Mg2SbCl [R3m] / PBE+D3(BJ) / me*: 0.32 m0
W2MoO9 [Cmmm] / LDA+U (remark: doubtful) / me*: 0.22 m0
AgPO3 [R3m] / LDA / me*: 0.43 m0
HfTiGe2O8 [Pm], +0.8% uniaxial deformation along [010] / GLLB-SC (remark: doubtful) / me*: 7.12 m0